Calculated properties

| Crystal | System | Functional | Remark | Result |
|---|---|---|---|---|
| the gas-phase reaction Hf(MeCp)2(CH3)2 + cyclo[OSiH2OSiH2OSiH2] → Hf(OSiH2OSiH2OSiH2CH3)(MeCp)2(CH3) | second reactant: a molecular model of a siloxane ring of three Si; surface modeled: silica | r²SCAN-D4//ωB97X-D3(BJ) | not checked against measurements | ΔH‡ (298 K, singlet path, vs. separated reactants) 76.6 kJ/mol |
| Si occupying Ti sites at the (131) twin plane in C54 TiSi2 | 2.74 solute atoms per nm², with a the shortest axis and c the longest | r2SCAN meta-GGA | - | d_min(Si-Si) 2.47 Å; nearest-neighbour Si–Ti spacing (minimum) 2.78 Å; Bader charge on the silicon solute -0.19 e; GB expansion along the plane normal, referenced to the clean GB 0.05 Å |
| Al on In's site with added H near the interface of amorphous Al2O3 on amorphous In3GaZn2O8 | 2.3 Å into the amorphous In3GaZn2O8 from interface 1 | HSE06 hybrid DFT | one site in one model; shallow levels aren't counted | lowest-formation-energy charge state across the whole amorphous In3GaZn2O8 band gap 1 e |
| the reaction 9/2 Mo3Si(s) + Mo(CO)6(g) → 1/2 Mo5Si3(s) + 6 Mo2C(s) + 3 SiO2(s) | - | RPBE//rev-vdW-DF2 | this method missed its lab check, putting depositions too far uphill | ΔE_elec of reaction -11.70 eV; reaction free energy at 200 °C with each gas at 1 bar -9.94 eV; reaction free energy at 300 °C with each gas at 1 bar -9.56 eV; reaction free energy at 400 °C with each gas at 1 bar -9.18 eV |